Simulation summary

At the MS2 level, A15 Cr3Ir (at 5 GPa) shows a N(E) within ~0.2 eV of E_F of 1.328 states/eV per atom.
According to BEEF-vdW, the Ti-Pt-Ru compound TiPtRu2 (P21/m, No. 11) has a N(E) within ~0.2 eV of E_F of 0.992 states/eV per atom.
According to BEEF-vdW, Hf2PdNi3Al2 (P3m1) (-1% uniaxial strain along [11-20]) has a N(E) within ~0.2 eV of E_F of 0.600 states/eV per atom.
According to SCAN+rVV10, CoPtPdCu (F-43m) has a N(E) within ~0.2 eV of E_F of 0.712 states/eV per atom, an average v_F of 3.244 10⁵ m/s, a DOS spin polarization near E_F of -72.49 % and a largest atomic spin magnetic moment of 2.241 μB.
According to EV93, V2AlC MAX phase has a N(E) within ~0.2 eV of E_F of 0.559 states/eV per atom.
According to MS-B86bl, the rubidium potassium mercury antimonide RbKHgSb (P63mc, No. 186) has a N(E) within ~0.2 eV of E_F of 0.501 states/eV per atom and a structural energy difference relative to the P-6m2 form of -0.69 meV atom⁻¹.
At the HISS level, the W-Pt-Ni compound W2Pt4Ni3 (C2/m, No. 12) (+1.2% uniaxial strain along [100]) shows a N(E) within ~0.2 eV of E_F of 0.335 states/eV per atom.
At the DFT (PBEsol) level, Ti2CoAl3 (R-3m) shows a N(E) within ~0.2 eV of E_F of 1.060 states/eV per atom.